First-principles data

Ga interstitial near the amorphous Al$_{2}$O$_{3}$/amorphous InGaZn$_{4}$O$_{7}$ interface, interface 1, 0.2 Å into a-Al$_{2}$O$_{3}$, charge +3: bonded to 4 O, charge +1: bonded to 3 O + 2 Zn by HSE (remark: one site in one model; one charge is only metastable; includes a wider rearrangement of the stack; the defect moves or rebonds away from this site; not converged with the cell's size; its depth differs with its charge; this method missed its lab check) => trap energy E$_{T}$ − E$_{V}$ for the +3/+2 transition, with respect to the a-InGaZn$_{4}$O$_{7}$ valence band 3.09 eV, trap level (+3/+2) below E$_{C}$ of a-InGaZn$_{4}$O$_{7}$ -0.62 eV, trap energy E$_{T}$ − E$_{V}$ for the +3/+2 transition, with respect to the a-Al$_{2}$O$_{3}$ valence band 2.95 eV, trap level (+3/+2) below E$_{C}$ of a-Al$_{2}$O$_{3}$ 2.49 eV, trap energy E$_{T}$ − E$_{V}$ for the +3/+1 transition, with respect to the a-InGaZn$_{4}$O$_{7}$ valence band 2.49 eV, trap level (+3/+1) below E$_{C}$ of a-InGaZn$_{4}$O$_{7}$ -0.01 eV